Formula	System	Functional	Remark	Equilibrium charge state with E_F = E_VBM of Al0.25Ga0.75N [e]	Stable charge state at the CBM of Al0.25Ga0.75N [e]
an O vacancy with added F near the interface of SiO2 on the polar faces of Al0.25Ga0.75N	1.0 Å into the amorphous SiO2 from interface 1, the metal face, (0001), of Al0.25Ga0.75N against SiO2	HSE06	one site in one model; shallow levels aren't counted	1	-1
Si dangling bond (backed by three N) with the Si replaced by Sb, near the interface of Si3N4 on the polar faces of Al0.25Ga0.75N	amorphous Si3N4 on Al0.25Ga0.75N(000-1) (N face), interface no. 2, 5.1 Å from the interface into the Si3N4	TASK	one site in one model; shallow levels aren't counted; its depth differs with its charge	2	-2
N at the O site near the Al0.25Ga0.75N(0001) interface with Al2O3 on top	N-face (000-1) Al0.25Ga0.75N/a-Al2O3 interface 2, site 2.9 Å into the Al2O3, bonded to 3 Al	HSE06	one site in one model; shallow levels aren't counted; includes a wider rearrangement of the stack; a more oxidized form may be more stable; its depth differs with its charge	3	-1